Simulation summary

formula & symmetry & case & functional & remark & initial-state P 2p binding-energy shift from the perfect crystal (mean over 4 atoms 2.5 Å from the defect's centre) [eV] & initial-state In 3d binding-energy shift from the perfect crystal (mean over 11 atoms 4.2 Å from the defect's centre) [eV] \\
\hline
zinc-blende InP & F-43m & Sn on In's site, charge +1 & r²SCAN & such values missed their lab check, which had only other elements; one k-point can split like atoms by about 0.3 eV & 0.61 & 0.30 \\